According to r2SCAN+U, NiGeSbO6 [P-31c, No. 163] has a n(Ni 3d) per atom summed over filled states of 8.1, an occupied Ni 3d band center relative to the valence band maximum of -2.55 eV, a n(Ge 4s) per atom summed over filled states of 0.6, an occupied Ge 4s band center relative to the valence band maximum of -7.77 eV, a n(Ge 4p) per atom summed over filled states of 0.9 and an occupied Ge 4p band center relative to the valence band maximum of -4.69 eV.

At the r2SCAN+rVV10 level, FrPbAs [R3m, No. 160] shows a n(Pb 6s) per atom summed over filled states of 1.8, an occupied Pb 6s band center relative to the valence band maximum of -8.12 eV, a n(Pb 6p) per atom summed over filled states of 2.3, a n(As 4s) per atom summed over filled states of 1.7, an occupied As 4s band center relative to the valence band maximum of -10.14 eV and a n(As 4p) per atom summed over filled states of 3.8.

According to r²SCAN, FeNiP [P-62m] has a n(Fe 3d) per atom summed over filled states of 6.9, a centroid of the occupied Fe 3d PDOS (E_F = 0) of -2.63 eV, a n(Ni 3d) per atom summed over filled states of 8.8, a centroid of the occupied Ni 3d PDOS (E_F = 0) of -2.26 eV, a n(P 3p) per atom summed over filled states of 3.8 and a centroid of the occupied P 3p PDOS (E_F = 0) of -5.74 eV.

At the r²SCAN level, Ba3F8 [Cm, No. 8] shows a n(Ba 5p) per atom summed over filled states of 5.9, an occupied Ba 5p band center relative to the valence band maximum of -8.49 eV, a n(F 2p) per atom summed over filled states of 5.6 and an occupied F 2p band center relative to the valence band maximum of -1.25 eV.

At the r²SCAN level, SrCaMg2Ni [P4/mmm, No. 123] shows a n(Ni 3d) per atom summed over filled states of 9.2 and a centroid of the occupied Ni 3d PDOS (E_F = 0) of -1.66 eV.

According to r²SCAN, CaRhF6 [P312, No. 149] has a n(Rh 4d) per atom summed over filled states of 6.6, an occupied Rh 4d band center relative to the valence band maximum of -3.30 eV, a n(F 2p) per atom summed over filled states of 5.6 and an occupied F 2p band center relative to the valence band maximum of -3.65 eV.

At the r²SCAN level, BaPd2SnSb [P4/nmm, No. 129] shows a n(Sn 5p) per atom summed over filled states of 2.9, a centroid of the occupied Sn 5p PDOS (E_F = 0) of -2.64 eV, a n(Sb 5s) per atom summed over filled states of 1.7, a centroid of the occupied Sb 5s PDOS (E_F = 0) of -9.59 eV, a n(Sb 5p) per atom summed over filled states of 3.8 and a centroid of the occupied Sb 5p PDOS (E_F = 0) of -2.96 eV.

At the r²SCAN level, YPdAu2 [Fmmm] shows a n(Y 4d) per atom summed over filled states of 2.2, a centroid of the occupied Y 4d PDOS (E_F = 0) of -3.25 eV, a n(Pd 4d) per atom summed over filled states of 9.4, a centroid of the occupied Pd 4d PDOS (E_F = 0) of -2.96 eV, a n(Au 5d) per atom summed over filled states of 9.6 and a centroid of the occupied Au 5d PDOS (E_F = 0) of -4.84 eV.

At the r²SCAN level, GdPd2Ge2 [I4/mmm, No. 139] shows a n(Ge 4s) per atom summed over filled states of 1.3, a centroid of the occupied Ge 4s PDOS (E_F = 0) of -9.28 eV, a n(Ge 4p) per atom summed over filled states of 2.9 and a centroid of the occupied Ge 4p PDOS (E_F = 0) of -3.46 eV.

At the r2SCAN+rVV10 level, Tl2ThI4Cl2 [C2/m, No. 12] shows a n(I 5p) per atom summed over filled states of 5.2, an occupied I 5p band center relative to the valence band maximum of -1.07 eV, a n(Cl 3p) per atom summed over filled states of 5.3 and an occupied Cl 3p band center relative to the valence band maximum of -2.27 eV.

According to r2SCAN+rVV10, SrTcO4I [C2/m, No. 12] has a n(Tc 4d) per atom summed over filled states of 4.2, an occupied Tc 4d band center relative to the valence band maximum of -6.29 eV, a n(O 2p) per atom summed over filled states of 4.7, an occupied O 2p band center relative to the valence band maximum of -3.96 eV, a n(I 5p) per atom summed over filled states of 5.7 and an occupied I 5p band center relative to the valence band maximum of -0.52 eV.

At the r²SCAN level, melilite-type Sm2Be2GeO7 shows a n(Sm 5d) per atom summed over filled states of 1.1, an occupied Sm 5d band center relative to the valence band maximum of -2.16 eV, a n(Ge 4s) per atom summed over filled states of 0.5, an occupied Ge 4s band center relative to the valence band maximum of -7.09 eV, a n(Ge 4p) per atom summed over filled states of 1.0 and an occupied Ge 4p band center relative to the valence band maximum of -4.22 eV.

According to r²SCAN, FrAl(SO4)2 [P-3, No. 147] has a n(Al 3p) per atom summed over filled states of 0.8, an occupied Al 3p band center relative to the valence band maximum of -6.91 eV, a n(S 3p) per atom summed over filled states of 1.2, an occupied S 3p band center relative to the valence band maximum of -6.27 eV, a n(O 2p) per atom summed over filled states of 4.9 and an occupied O 2p band center relative to the valence band maximum of -2.89 eV.

At the r2SCAN+rVV10 level, C5H4INO [Pna21] shows a n(C 2p) per atom summed over filled states of 2.7, an occupied C 2p band center relative to the valence band maximum of -5.06 eV, a n(H 1s) per atom summed over filled states of 0.6, an occupied H 1s band center relative to the valence band maximum of -6.34 eV, a n(O 2p) per atom summed over filled states of 4.7 and an occupied O 2p band center relative to the valence band maximum of -4.60 eV.

At the r²SCAN level, Ba2SrLaO4 [P2/m, No. 10] shows a n(Ba 5p) per atom summed over filled states of 5.8, a centroid of the occupied Ba 5p PDOS (E_F = 0) of -14.22 eV, a n(La 5d) per atom summed over filled states of 1.4, a centroid of the occupied La 5d PDOS (E_F = 0) of -4.21 eV, a n(La 4f) per atom summed over filled states of 0.2 and a centroid of the occupied La 4f PDOS (E_F = 0) of -4.16 eV.

According to r²SCAN, La2Pd4Ge3P [P-4m2] has a n(La 5d) per atom summed over filled states of 2.1, a centroid of the occupied La 5d PDOS (E_F = 0) of -2.64 eV, a n(La 4f) per atom summed over filled states of 0.2, a centroid of the occupied La 4f PDOS (E_F = 0) of -2.01 eV, a n(Pd 4d) per atom summed over filled states of 9.2 and a centroid of the occupied Pd 4d PDOS (E_F = 0) of -3.68 eV.

According to r2SCAN+U, CaLa2Cr2Ti2O12 [C2, No. 5] has a n(La 5d) per atom summed over filled states of 1.1, an occupied La 5d band center relative to the valence band maximum of -3.28 eV, a n(La 4f) per atom summed over filled states of 0.2, an occupied La 4f band center relative to the valence band maximum of -2.19 eV, a n(Cr 3d) per atom summed over filled states of 3.9 and an occupied Cr 3d band center relative to the valence band maximum of -3.15 eV.

According to r2SCAN+rVV10, Tl4Y3UTe8 [R-3m, No. 166] has a n(Tl 6s) per atom summed over filled states of 1.9, an occupied Tl 6s band center relative to the valence band maximum of -5.55 eV, a n(Tl 6p) per atom summed over filled states of 1.0, a n(Y 4d) per atom summed over filled states of 1.8, a n(U 6d) per atom summed over filled states of 2.1 and a n(U 5f) per atom summed over filled states of 3.2.

At the r²SCAN level, Zr9Ni2P4 [P4/mbm] shows a n(Zr 4d) per atom summed over filled states of 3.1, a centroid of the occupied Zr 4d PDOS (E_F = 0) of -1.89 eV, a n(Ni 3d) per atom summed over filled states of 8.8, a centroid of the occupied Ni 3d PDOS (E_F = 0) of -2.29 eV, a n(P 3p) per atom summed over filled states of 3.8 and a centroid of the occupied P 3p PDOS (E_F = 0) of -4.16 eV.

According to r2SCAN+U, Cs3FeO4 [Imm2, No. 44] has a n(Cs 5p) per atom summed over filled states of 5.9, an occupied Cs 5p band center relative to the valence band maximum of -8.31 eV, a n(Fe 3d) per atom summed over filled states of 5.7, an occupied Fe 3d band center relative to the valence band maximum of -5.11 eV, a n(O 2p) per atom summed over filled states of 5.0 and an occupied O 2p band center relative to the valence band maximum of -2.52 eV.

At the r²SCAN level, MgP4 [P21/c, No. 14] shows a n(P 3p) per atom summed over filled states of 3.6 and an occupied P 3p band center relative to the valence band maximum of -3.85 eV.

At the r²SCAN level, CdIr2Se4 [Fd-3m] shows a n(Cd 4d) per atom summed over filled states of 10, an occupied Cd 4d band center relative to the valence band maximum of -8.77 eV, a n(Ir 5d) per atom summed over filled states of 7.7, an occupied Ir 5d band center relative to the valence band maximum of -2.42 eV, a n(Se 4p) per atom summed over filled states of 4.5 and an occupied Se 4p band center relative to the valence band maximum of -3.66 eV.

According to r2SCAN+rVV10, Cs3Cd2Br3Cl4 [Immm] has a n(Cl 3p) per atom summed over filled states of 5.7 and an occupied Cl 3p band center relative to the valence band maximum of -1.37 eV.

According to r2SCAN+rVV10, NaTl3U2Te6 [C2/m, No. 12] has a n(Te 5s) per atom summed over filled states of 1.7, a centroid of the occupied Te 5s PDOS (E_F = 0) of -10.66 eV, a n(Te 5p) per atom summed over filled states of 4.4 and a centroid of the occupied Te 5p PDOS (E_F = 0) of -2.15 eV.

According to r2SCAN+rVV10, C15H14N2O5W [P21] has a n(C 2p) per atom summed over filled states of 2.6, an occupied C 2p band center relative to the valence band maximum of -5.31 eV, a n(O 2p) per atom summed over filled states of 4.4 and an occupied O 2p band center relative to the valence band maximum of -6.37 eV.

At the r²SCAN level, GdAu2Si2 [I4/mmm, No. 139] shows a n(Si 3p) per atom summed over filled states of 3.1 and a centroid of the occupied Si 3p PDOS (E_F = 0) of -4.30 eV.

According to r²SCAN, LaScGaAl [F-43m, No. 216] has a n(Ga 4s) per atom summed over filled states of 1.2, a centroid of the occupied Ga 4s PDOS (E_F = 0) of -6.16 eV, a n(Ga 4p) per atom summed over filled states of 2.1, a centroid of the occupied Ga 4p PDOS (E_F = 0) of -2.13 eV, a n(Al 3p) per atom summed over filled states of 2.1 and a centroid of the occupied Al 3p PDOS (E_F = 0) of -2.00 eV.

At the r²SCAN level, Pt4GaBi5 [C2/m, No. 12] shows a n(Pt 5d) per atom summed over filled states of 9.0, a centroid of the occupied Pt 5d PDOS (E_F = 0) of -3.43 eV, a n(Ga 4s) per atom summed over filled states of 1.2, a centroid of the occupied Ga 4s PDOS (E_F = 0) of -7.31 eV, a n(Ga 4p) per atom summed over filled states of 2.1 and a n(Bi 6s) per atom summed over filled states of 1.9.

According to r2SCAN+U, CuCo2(AsO4)2 [P-1, No. 2] has a n(Cu 3d) per atom summed over filled states of 9.2, an occupied Cu 3d band center relative to the valence band maximum of -3.78 eV, a n(Co 3d) per atom summed over filled states of 7.2, an occupied Co 3d band center relative to the valence band maximum of -2.42 eV, a n(As 4s) per atom summed over filled states of 0.5 and an occupied As 4s band center relative to the valence band maximum of -9.36 eV.

According to r2SCAN+rVV10, C12H10Eu2O16 [P-1, No. 2] has a n(C 2p) per atom summed over filled states of 2.3, an occupied C 2p band center relative to the valence band maximum of -5.30 eV, a n(O 2p) per atom summed over filled states of 4.7 and an occupied O 2p band center relative to the valence band maximum of -3.34 eV.

At the r²SCAN level, UIrGa [P-62m, No. 189] shows a n(Ga 4s) per atom summed over filled states of 1.0, a centroid of the occupied Ga 4s PDOS (E_F = 0) of -6.73 eV, a n(Ga 4p) per atom summed over filled states of 2.0 and a centroid of the occupied Ga 4p PDOS (E_F = 0) of -3.07 eV.

According to r2SCAN+rVV10, Ba2Ag2TeSe2 [C2/m] has a n(Ag 4d) per atom summed over filled states of 9.9, an occupied Ag 4d band center relative to the valence band maximum of -3.66 eV, a n(Ba 5p) per atom summed over filled states of 6.0, an occupied Ba 5p band center relative to the valence band maximum of -12.64 eV, a n(Te 5s) per atom summed over filled states of 1.8 and an occupied Te 5s band center relative to the valence band maximum of -9.97 eV.